Formula	Symmetry	System	Method	Remark	Energy of substitution [eV]
CoNi2Si6	Immm, #71	Sb substitutional on Si (next to 2 Co and 2 Ni), 1 in 24	MACE-MPA-0 (machine-learned potential)	-	1.5
Ga4Al3As7	R3m, #160	Sn substitutional on Al (site 2 of 3), 1 in 9	r²SCAN	-	2.1
alpha-iron	-	Mo on a lattice site, 1 in 32	SevenNet-l3i5 (machine-learned potential)	-	0.5
orthorhombic cobalt monophosphide	-	Cu substitutional on Co, 1 in 16	LDA	doubtful: it includes the strain energy of another functional's geometry	2.2
ScInN2	P4/mmm, #123	C substitutional on N (next to 2 In and 4 Sc), 1 in 16	PBE	-	3.2
ScGe2SbTe5	P3m1, #156	Hf substitutional on Sc, 1 in 4	PET-OMat-S (machine-learned potential)	doubtful: it includes the strain energy of another functional's geometry	1.0
Ga5As4Sb	Cm	Ge substituting for As (site 2 of 4), 1 in 12	LDA	doubtful	0.8
Mg4S3Te	Pm	Sb substituting for Te (site 2 of 2), 1 in 4	r²SCAN	-	2.3
ScGa2AlN4	P-42m, #111	Si substitutional on Ga, 1 in 8	PET-OMat-S+D3(BJ) (machine-learned potential)	-	-1.5
Cd5HgS3Te3	P3m1, #156	Sb substitutional on Te (site 2 of 3), 1 in 9	PW91	doubtful: it includes the strain energy of another functional's geometry	1.5
Nb2S3Se	P3m1	As substituting for Se, 1 in 4	optB88-vdW	doubtful: it includes the strain energy of another functional's geometry	1.6
Ga3AlO6	R3	Zn substituting for Ga (site 1 of 3), 1 in 12	r²SCAN+rVV10	-	3.2
Ba2Bi2O2Se3	C2/m, #12	P substitutional on Se (6-fold site), 1 in 9	PBE	doubtful: it includes the strain energy of another functional's geometry	2.4
HfMo2	Fd-3m, #227	Ti substitutional on Hf, 1 in 8	PBEsol	-	0.6
Hg2ZnTe3	P1, #1	As substitutional on Te (site 5 of 6), 1 in 12	PBE+D3	doubtful: it includes the strain energy of another functional's geometry	0.9
HfZrSi2O8	I-4, #82	P substitutional on O (site 1 of 2), 1 in 16	PBEsol	doubtful: it includes the strain energy of another functional's geometry	8.3
W2MoS4Se2	-	P substitutional on Se (next to 2 Mo and 1 W) in a sheet, 1 in 6	PBE	doubtful: it includes the strain energy of another functional's geometry	1.3
MoRu	P-6m2	Fe substituting for Ru, 1 in 18	PBE	-	0.5
rutile germania	-	N substitutional on O, 1 in 16	r²SCAN	-	4.4
TaSiC2	P3m1, #156	Nb substitutional on Ta (site 1 of 2), 1 in 8	MACE-MPA-0 (machine-learned potential)	-	0.1
Fe3GaO6	R3	Pb substituting for Ga, 1 in 4	LDA	doubtful: it includes the strain energy of another functional's geometry	3.5
HfSnZr2O6S2	Fmm2, #42	Nb substitutional on Zr, 1 in 4	MACE-MPA-0 (machine-learned potential)	-	2.4
Ga2AlP3	P3m1, #156	Ge substitutional on Ga (site 1 of 2), 1 in 8	PBE	doubtful: it includes the strain energy of another functional's geometry	1.5
GaB3As3Sb	Pmm2, #25	Sn substitutional on B (site 2 of 3), 1 in 12	PBEsol	-	1.3